bare (001)-oriented monoclinic HfO2, reconstructed, recoil ejection of Hf from the surface, kick 50° from the outward normal at a random open azimuth to the Hf atom with 5 Hf-O bonds to the surface, 0.92 Å below the highest atom, 1.06 nm² cell at 0 K / r2SCAN molecular dynamics (remark: not checked against measurements; may be off, as the trajectory didn't conserve energy well; it passes close to another atom; a weaker kick sends it skimming sideways, and might free it in the end) / threshold recoil energy (at which the Hf leaves as HfO2): 40.5 eV
adsorbate-free rutile-type SnO2(110), ordered monolayer of the thiol C6H5F9S (R-SH → RS* + H*, R = 1H,1H,2H,2H-perfluorohexyl, H* on a surface anion), molecules packed at 1.86 per nm², 2 to a cell / optB88-vdW on rev-vdW-DF2 geometries (remark: this kind of calculation missed its lab check; sensitive to the slab's thickness; such changes were mostly too negative) / change in work function on coating (the step in the vacuum level, with no band bending): -0.57 eV
reaction TaCp(NH)(CO)* → TaCp(NH)* + CO* on N-terminated ε-TaN(10-11) / optB88-vdW//rev-vdW-DF2 (remark: the same calculation in rev-vdW-DF2 missed its lab check) / activation barrier from the adsorbed reactant: 1.07 eV
amorphous oxide with a metal composition of In:Ga:Zn = 1:1:2, O atom (bonded to 1 In and 2 Zn; 3.26 Å from the defect) at interstitial H (charge -1; as a hydroxyl; nearest metals Zn at 2.2 Å, In at 2.4 Å, Zn at 2.4 Å, Zn at 2.7 Å and Zn at 3.0 Å) / LAK on r2SCAN geometries (remark: such values missed their lab check; a learned potential made the glass; it may ionize in a larger cell; metals trap two of the electrons, and in HSE06 such forms are almost never as stable as charge +1) / quadrupole coupling C_Q of ¹⁷O: 4.52 MHz
gaseous InCl3(PMe3), name: trichloro(trimethylphosphine)indium / binary-encounter-Bethe (BEB) theory on G0W0 levels//ωB97X-D3(BJ) (remark: not checked against measurements) / electron-impact ionization rate coefficient (Maxwellian electrons, kT = 2 eV): 6.3e-16 m³/s / electron-impact ionization rate coefficient (Maxwellian electrons, kT = 3 eV): 5.5e-15 m³/s / electron-impact ionization rate coefficient (Maxwellian electrons, kT = 5 eV): 3.7e-14 m³/s / electron-impact ionization rate coefficient (Maxwellian electrons, kT = 10 eV): 1.9e-13 m³/s
defect complex of N_O and H near the interface of amorphous Al2O3 on amorphous InGaZnO4, within non-crystalline InGaZnO4, 0.2 Å from interface no. 1 / HSE (remark: one site in one model; shallow levels aren't counted; the passivant doesn't stay bonded at the defect; includes a wider rearrangement of the stack; a more oxidized form may be more stable; its depth differs with its charge) / stable charge with the Fermi level at the VBM of amorphous InGaZnO4: 6 e / stable charge with the Fermi level at the CBM of amorphous InGaZnO4: 0.00 e
TiSi (Pnma), Au migration by the vacancy mechanism, on Ti's site, paired with a vacancy of Ti, axes b < c < a / RPBE on r2SCAN geometries (remark: the same calculation in r2SCAN missed its lab check) / activation energy of diffusion at a fixed vacancy concentration: 2.59 eV
a-Ga-Zn-O (cation ratio Ga:Zn = 1:1), Ga atom (bonded to 4 O; 3.36 Å from the defect) at an O vacancy holding one H (charge -1; as H on metal; the missing O was bonded to 2 Ga and 1 Zn; nearest metals Ga at 1.4 Å, Ga at 2.0 Å, Zn at 2.0 Å, Ga at 3.3 Å and Ga at 3.5 Å) / LAK on r2SCAN geometries (remark: such values missed their lab check; a learned potential made the glass; metals trap two of the electrons; includes a lasting rearrangement of the glass) / quadrupole coupling C_Q of ⁷¹Ga: 18.6 MHz
bare monoclinic ZrO2(-111), intact adsorbed AlMe2(OiPr), coverage 0.75 per nm² / r2SCAN on r2SCAN+rVV10 geometries / shift of the vacuum level by the adsorbate (relative to the adsorbate-free surface): -0.37 eV
amorphous InGaZnO4 with 6.9 OH per nm², band of the O-H stretch of hydrogen-bonded OH bonded to Si (one mode per cell) at the reacting site after the step O-Si(SiCl3)Cl2* + H2O → O-Si(SiCl3)Cl(OH)* + HCl (earlier: Si2Cl6 binds at O-H and loses Cl as HCl; SiCl3 = trichlorosilyl), 1.2 nm² cell / r2SCAN+rVV10 (remark: such values missed their lab check in r2SCAN+rVV10; one small patch, and a learned potential made the glass; the product may have lower forms; rough for a hydrogen-bonded group) / anharmonic wavenumber (Morse estimate): 2793 cm-1
InAlP2:Mg (P-4m2, 12.5% of In sites, [Mg] = 1.4×10²¹ cm⁻³), chemically ordered alloy, periodic neutral impurities, r2SCAN lattice of the undoped host, spin-orbit coupling neglected / r²SCAN (remark: not checked against measurements) / dopant scattering potential for holes (rms matrix element times cell volume, between states 0.78 Å⁻¹ apart and 0.21 eV from the band edge): 33 eV Å³
thermal ALD of Cu on Cu(111) from Cu(hfac)2, then NH3, then H2, doses: 10 Pa for 2 s then 100 Pa for 10 s then 100 Pa for 10 s, with 5 s purges, hfac: hexafluoroacetylacetonate / a mean-field microkinetic model on r2SCAN+rVV10//rev-vdW-DF2 (worse than guessing on published processes) (remark: this model missed its lab check; the precursor already loosens a ligand as it lands; the model has no sink for the precursor's carbon, so any that stays limits growth; no sign that the precursor is stable) / highest temperature of the ALD window (scanned from 50 to 400 °C): 400 °C
amorphous In-Zn oxide (In:Zn = 2:1), O atom (neighbours Zn at 1.98 Å (which has 4 O), Zn at 2.00 Å (4 O), Zn at 2.16 Å (4 O), In at 2.20 Å (5 O); 1.61 Å from the defect) at an O vacancy (charge +2; the missing O was bonded to 1 In and 3 Zn; nearest metals Zn at 1.8 Å, Zn at 2.0 Å, In at 2.7 Å, Zn at 2.7 Å and In at 3.3 Å) / HSE06 on r2SCAN geometries (remark: such values missed their lab check; a learned potential made the glass) / quadrupole coupling C_Q of ¹⁷O: -2.02 MHz / field-gradient asymmetry η: 0.42
the first transition state in the aqueous cleavage of the Si-N bond of Si(OH)3-N(CH3)SiH3 (a cluster model of SiCN) by HF2⁻, 3 further explicit waters, etchant at 1 mol/L, associative path; at this point: Si-F forms / B3LYP-D4/C-PCM / Si-N distance (bond to the leaving group): 1.878 Å / magnitude of the imaginary frequency: 173 cm-1 / Si-F distance (forming bond): 2.376 Å / angle between the forming bond and the bond to the leaving group: 169 degrees
clean Mo(110), band of the Ta-Cl stretch of Cl bonded to Mo and Ta (mixed with the symmetric Mo-Cl stretch of Cl bonded to three Mo; one mode per cell) at the reacting site after the step TaCl5 → TaCl4* + Cl*, in-plane cell area of 1.1 nm² / r2SCAN+rVV10 (remark: the product may have lower forms) / mean length of the stretching bonds: 2.417 Å / Cartesian force constant between the bond's two atoms (along the bond): 7.5 eV/Å² / share of the named motion in the band: 49 %
otherwise H-saturated Si(110) surface, gain peak (mostly the symmetric Si-H stretch of SiH3 bonded to Ge) in the infrared difference spectrum (after less before, reacting groups only, field normal to the surface, 20 cm-1 line width) of the step Si2H6(g) → SiH3* + SiH3* (at two bonded surface atoms (bare Si and bare Ge)), in-plane cell area of 1.3 nm² / r2SCAN+rVV10 (remark: not checked against measurements; the product may have lower forms) / infrared intensity gained (per cell, as that of one line of the same height): 43 km/mol
otherwise H-covered diamond(111), reaction PH2* → PH* + H* (decomposition of an adsorbed fragment; the group's H moves to a surface C atom that is two bonds from its site) at two neighbouring top atoms (C-PH2 and bare C), in-plane supercell area of 0.88 nm² / HSE06-D3(BJ)//r2SCAN+rVV10 (remark: not checked against measurements) / reaction energy: -0.84 eV
amorphous In-Ga-Zn oxide (In:Ga:Zn = 1:4:1), O atom (bonded to 1 In and 2 Ga; 2.97 Å from the defect) at an O vacancy holding two H (charge +2; as one H on metal and a hydroxyl; the missing O was bonded to 2 Ga and 1 Zn; nearest metals Ga at 1.9 Å, Ga at 2.2 Å, Zn at 2.6 Å, Ga at 3.0 Å and Ga at 3.6 Å) / r²SCAN (remark: not checked against measurements; a learned potential made the glass; without the cell's charged background, about 0.2 eV higher per unit of positive charge; with the core hole its sign may differ) / initial-state O 1s binding-energy shift (relative to its element's mean in the defect-free film): 0.42 eV / initial-state O 1s binding-energy shift (relative to the same atom without the defect): 0.16 eV
Gd-for-Al substitution at the (10-10) 180° domain wall of wurtzite-structure AlN, IDB* zigzag wall, q = 0, 185 Å² of wall per defect / PBEsol on r2SCAN+rVV10 geometries (remark: not checked against measurements) / binding energy to the wall (positive if they attract): 0.055 eV / size of its energy difference between the two domains: 0.000 eV
zinc-blende Si0.5Ge0.5, vanadium interstitial defect, an ordered alloy, charge +1, spin 2, about Td symmetry, nucleus: V with 4 Si at 2.51 Å and 6 Ge at 2.80 to 2.82 Å, part of the defect and with the most spin / r2SCAN on HSE06 geometries (remark: the ground state is unsure; a mean over unlike nuclei or directions) / net spin on the atom (in its Voronoi cell): 2.709 electrons
O vacancy with added H near the amorphous ZrO2/amorphous Al2O3 interface, within non-crystalline ZrO2, 0.6 Å from interface no. 1 / r²SCAN (remark: one site in one model; the passivant doesn't stay bonded at the defect; a nearby site is lower; a lower state of another sort isn't counted; includes a wider rearrangement of the stack; its depth differs with its charge; the same calculation in HSE06 missed its lab check) / transition level above valence band of amorphous ZrO2 (+3/+1): 2.13 eV
Zn2SnO4 (P4122) with Ge on 6.25% of the Sn sites (7.7×10²⁰ cm⁻³), periodic array of neutral dopants, at the undoped r2SCAN lattice, no spin-orbit coupling / TASK on r2SCAN geometries (remark: not checked against measurements) / band velocity relative to the undoped band's (corrected for the array's band folding, conduction band, at the level that one electron per dopant would reach): 1 / spectral weight kept by the unfolded band (conduction band, at the level that one electron per dopant would reach): 100 % / share of the band on Ge (conduction band, at the level that one electron per dopant would reach): 1.2 % / share of the band on the replaced atom before doping (conduction band, at the level that one electron per dopant would reach): 1.5 %
amorphous In-Zn oxide (In:Zn = 1:1), O atom (bonded to 4 In; 3.80 Å from the defect) at interstitial H (charge -1; as a hydroxyl; nearest metals In at 2.5 Å, In at 2.5 Å, In at 2.7 Å, Zn at 2.8 Å and In at 2.9 Å) / LAK on r2SCAN geometries (remark: such values missed their lab check; a learned potential made the glass; it may ionize in a larger cell; metals trap two of the electrons, and in HSE06 such forms are almost never as stable as charge +1) / quadrupole coupling C_Q of ¹⁷O: 2.26 MHz
Zn(C2H5)2 adsorbate on the bare Re(0001) surface, coverage 0.95 per nm², reacted: split into ZnC2H5 (on Re) and C2H5 (on Re), 1 Zn-C bond opened / vdW-DF2 / shortest bond from adsorbate Zn to surface Re: 2.81 Å